DFT results

LDA gives K8Na4P2BiSb [Imm2] (remark: doubtful: it includes the strain energy of another functional's geometry) an energy of mixing from K4Na2PSb and K4Na2PBi in the P-6m2 structure of 0.176 meV/atom.